First-principles data

Q: What does r2SCAN+rVV10 give for Y4RhTeSe2 [P2/m] (remark: metallic, and in good metals electrons carry most of the heat)?
A: The bulk over shear modulus is 1.96, the longitudinal sound speed is 4.40 km/s, the transverse sound speed is 2.42 km/s, the mean sound speed is 2.70 km/s, the Debye temperature is 274 K and the minimum lattice thermal conductivity is 0.60 W/(m K).

Q: What does r2SCAN meta-GGA give for Ti3Au4Al2 [P-3m1]?
A: The shear modulus is 30.8 GPa, the Young's modulus is 86.1 GPa, the Poisson ratio is 0.40, the density is 10.9 g/cm³, the hydrostatic bulk modulus is 144 GPa and the universal anisotropy index is 8.0.

Q: What does r2SCAN meta-GGA give for Gd3O4Br [Cmcm]?
A: The mean Bader basin volume (Gd) is 15.7 Å³, the mean Bader basin volume (O) is 15.5 Å³ and the mean Bader basin volume (Br) is 35.4 Å³.

Task: estimate the r2SCAN meta-GGA result for Ba4ZnIn3 [P4/mmm].
Answer: reflectance (450 nm) 64 %, reflectance (550 nm) 64 %, reflectance (633 nm) 65 % and reflectance (650 nm) 64 %

Q: What does HSE06 hybrid DFT give for Tl2InNpO6 [Fm-3m]?
A: The theoretical band gap is 1.22 eV.

Q: What does r2SCAN meta-GGA give for Sc2Rh5AuB2 [P4/mbm]?
A: The interband ε2 (3 eV) is 14 and the interband ε2 (5 eV) is 10.

Q: What does r2SCAN+rVV10 give for C14H14CoN2O8 [P-1]?
A: The largest spin moment within a sphere is 2.56 μB.

Q: What does r2SCAN meta-GGA give for Sr3Al3NbSi2O14 [P321]?
A: The shear modulus is 56.2 GPa, the Young's modulus is 143 GPa, the Poisson ratio is 0.28, the density is 4.05 g/cm³, the hydrostatic bulk modulus is 106 GPa and the universal anisotropy index is 0.13.

Q: What does r2SCAN+U shifted to the HSE06 gap give for Ra3CoO5 [I4/mcm]?
A: The refractive index at 589 nm (across c) is 2.20 and the refractive index at 589 nm (along c) is 2.28.

Q: What does r2SCAN meta-GGA give for Ca2Pd6Zn9 [P6/mmm]?
A: The plasma frequency is 4.86 eV, the rms Fermi velocity is 7.31 ×10⁵ m/s, the resistivity times mean free path is 16.5 ×10⁻¹⁶ Ω m², the lowest plasma frequency is 3.65 eV, the highest plasma frequency is 6.65 eV and the resistivity times mean free path along best axis is 10.3 ×10⁻¹⁶ Ω m².

Task: estimate the HSE06 hybrid DFT result for K2LaAcS4 [P2/m].
Answer: theoretical least direct gap 3.61 eV, theoretical band gap with spin-orbit coupling 3.51 eV and theoretical least direct gap with spin-orbit coupling 3.53 eV

Task: estimate the r2SCAN with spin–orbit coupling result for ScMn2GeC [Cmcm].
Answer: magnetic anisotropy constant 0.97 MJ/m³ and magnetic anisotropy energy 0.21 meV per magnetic atom

Task: estimate the r2SCAN meta-GGA result for YIr2CuB [P4/mmm].
Answer: mean Bader charge (Y) 1.81 e, mean Bader charge (Ir) -0.88 e, mean Bader charge (Cu) 0.10 e and mean Bader charge (B) -0.15 e

Task: estimate the r2SCAN meta-GGA result for Hf2ZrSe [Cmcm].
Answer: reflectance (450 nm) 48 %, reflectance (550 nm) 55 %, reflectance (633 nm) 56 % and reflectance (650 nm) 57 %

Q: What does r2SCAN+rVV10 give for niobium ditelluride [R3m]?
A: The resistivity times mean free path along worst axis is 205 ×10⁻¹⁶ Ω m² and the spin polarisation of current is -29 %.

Q: What does r2SCAN+U give for Cr7TiO12 [P1]?
A: The nearest neighbours (Cr–O) is 1.95 Å and the nearest neighbours (Ti–O) is 1.95 Å.